Calculated properties

## Ir5Cd (P4/mmm)
MS2 results
N(E) within ~0.2 eV of EF: 0.919 states/eV per atom

## Co2TaSi2 (I4/mmm)
OFR2 results
N(E) within ~0.2 eV of EF: 0.442 states/eV per atom

## Ta5V (Cmmm), ε_biax = +2.25% in the (010) plane, all other strains zero
WC results
N(E) within ~0.2 eV of EF: 1.538 states/eV per atom

## SrHg2In2 (I4/mmm), lattice fixed to that of SrHg2Al2
MS-PBEl results
N(E) within ~0.2 eV of EF: 0.326 states/eV per atom

## LaScZn2 (P4/mmm)
HSE06 results
N(E) within ~0.2 eV of EF: 0.792 states/eV per atom
Fermi-surface average of vF: 3.348 10⁵ m/s

## NiAl4Si (P4/mmm)
HSE06 results
N(E) within ~0.2 eV of EF: 0.260 states/eV per atom

## SbRh3 (Pm-3m), +2.4% biaxial strain in the (001) plane, other dimensions held
PBEsol results
N(E) within ~0.2 eV of EF: 0.640 states/eV per atom
Fermi-surface average of vF: 3.062 10⁵ m/s
total energy per atom referenced to zero strain: 25.50 meV per atom
avg. in-plane stress (+ = tension): 11.02 GPa

## Zr6C2B (P-31m), lattice fixed to that of Zr6C2N
r2SCAN+SOC results
N(E) within ~0.2 eV of EF: 0.671 states/eV per atom

## HfMoNiSi2 (I-4m2), lattice fixed to that of HfCoNiSi2
GAM results
N(E) within ~0.2 eV of EF: 0.576 states/eV per atom

## B33 HfPt (Cmcm)
optB88-vdW results
N(E) within ~0.2 eV of EF: 0.450 states/eV per atom
Fermi-surface average of vF: 4.391 10⁵ m/s

## C2GeSi7 (Imm2)
PBEsol results
N(E) within ~0.2 eV of EF: 0.088 states/eV per atom
G_VRH: 70.37 GPa
polycrystalline Young's modulus (Hill): 175.8 GPa
Poisson's ratio (Hill): 0.249
Vickers hardness (empirical model): 10.63 GPa
polycrystalline longitudinal elastic wave velocity vl: 8.313 km/s

## GaAlO2 (R-3m), +2.4% uniaxial strain along [1-100], other dimensions held
mBEEF results
N(E) within ~0.2 eV of EF: 0.035 states/eV per atom
total energy per atom referenced to zero strain: 7.036 meV per atom
uniaxial normal stress (compression negative): 8.101 GPa

## Ga3Al2N3Sb2 (R3m)
r2SCAN results
remark: doubtful
N(E) within ~0.2 eV of EF: 0.202 states/eV per atom

## BaNiBr6 (R-3m)
LDA results
N(E) within ~0.2 eV of EF: 0.382 states/eV per atom

## Ir2RhCu (P4mm)
r2SCAN+SOC results
N(E) within ~0.2 eV of EF: 0.726 states/eV per atom

## Hf2RuN (Immm)
LDA results
N(E) within ~0.2 eV of EF: 0.810 states/eV per atom
Fermi-surface average of vF: 2.881 10⁵ m/s